Computed values

Calculations on Fr4MnCl6 [R-3c] with r2SCAN+U+rVV10 yield a ρ_calc of 4.82 g/cm³ and an energy relative to competing phases of 26 meV per atom.